Calculated properties

Compound; Symmetry; Case; Theory; Remark; Result
Co-Cu-Al compound CoCu₂Al₈; #12; (001) face, 5.0 Å film; HSEsol; -; density of states within about 0.2 eV of the Fermi level 0.308 states/eV per atom
Sr-Mg-La-In compound SrMgLaIn; #216; (110) face, 8.4 Å film; r2SCAN; -; density of states within about 0.2 eV of the Fermi level 0.784 states/eV per atom
Y₂OBr₂; #12; -; rVV10; -; "density of states within about 0.2 eV of the Fermi level 0.610 states/eV per atom; shear modulus (Hill average) 16.51 GPa; Young's modulus (Hill average) 42.60 GPa; Poisson's ratio (Hill average) 0.290"
USb; Fm-3m; (001) surface, 15.2 Å film; r2SCAN; -; "density of states within about 0.2 eV of the Fermi level 1.150 states/eV per atom; spin polarisation near the Fermi level 86.43 %; largest spin moment on one atom 2.719 μB"
Ba-Ag compound Ba₃Ag₅; #63; (010) face, 11.6 Å film; PBEsol; doubtful; density of states within about 0.2 eV of the Fermi level 0.515 states/eV per atom
Mg-Au-Zn compound Mg₄AuZn₃; #166; (101̄0) face, 5.3 Å film; BEEF-vdW; -; density of states within about 0.2 eV of the Fermi level 0.433 states/eV per atom
Ba-Pd-Zn compound Ba₃Pd₄Zn₄; #217; (100) face, 7.9 Å film; r2SCAN+SOC; -; density of states within about 0.2 eV of the Fermi level 0.475 states/eV per atom
Ti-Al compound Ti₂Al; -; thin film exposing the (010) face, about 9 Å thick, with In for the outermost Al; PBEsol; -; "density of states within about 0.2 eV of the Fermi level 1.237 states/eV per atom; spin polarisation near the Fermi level 1.58 %; largest spin moment on one atom 0.252 μB"
Mn-Pd-Al compound MnPd₃Al₄; #123; (110) face, 10.5 Å film; PBEsol; -; "density of states within about 0.2 eV of the Fermi level 0.471 states/eV per atom; spin polarisation near the Fermi level -22.96 %; largest spin moment on one atom 2.951 μB"
iron rhodium silicide (FeRh₄Si₂); #166; (0001) face, 6.6 Å film; r2SCAN; -; "density of states within about 0.2 eV of the Fermi level 0.604 states/eV per atom; spin polarisation near the Fermi level -51.47 %; largest spin moment on one atom 3.330 μB"
calcium yttrium telluride (CaY₂Te₃); -; thin film exposing the (010) face, about 9 Å thick, with Sr for the outermost Ca; PBEsol; -; density of states within about 0.2 eV of the Fermi level 0.468 states/eV per atom
Ir-Rh-In compound IrRh₂In₄; #166; (101̄1) face, 7.7 Å film; optB88-vdW; -; density of states within about 0.2 eV of the Fermi level 0.649 states/eV per atom